## Sn3W2O9 (P-1), element: O
HSE06, with a core hole and no reference results
mean O 1s core-level binding energy from HSE06 core-hole calculations: 528.62 eV

## FeSb2C6O6F12 (P4/mnc)
HSE06, with a core hole and no reference results
mean O 1s core-level binding energy from HSE06 core-hole calculations: 529.98 eV